When orthorhombic YGe₃ in Cmcm is calculated with vdW-DF3-opt1, the computed band gap is 0.00 eV.

When orthorhombic NiCs₂Po₂ in Immm is calculated with HISS, the computed band gap is 1.37 eV.

We ran sX-LDA on orthorhombic RbSb in P2₁2₁2₁ and found that its computed band gap is 0.71 eV. Experimentally, it has a band gap of 0.88 eV.

We ran DFT-HSE06 on the (001) surface of orthorhombic Ir₃W in Pmmn (t_film = 9.6 Å) and found that its computed band gap is 0.00 eV.

When the (101̄0) surface of hexagonal Ti₂CSb in P6₃/mmc (t_film = 11.1 Å) is calculated with DFT-HSE06, the computed band gap is 0.00 eV.

When the (10-10) surface of NaLiNb2Se4 in P-3m1 (15.1 Å film) is calculated with SOGGA, the computed band gap is 0.00 eV.

We ran DFT (LDA) on monoclinic SnFe₂F₆ in C2/m (remark: doubtful: the cells may differ in a second way, such as a distortion that only some of them made, so their differences needn't come from the stated change) and found that its computed band gap is 0.24 eV.

When the (110) surface of tetragonal Sn₄Au₅Cu in I4 (t_film = 5.9 Å) is calculated with N12, the computed band gap is 0.00 eV.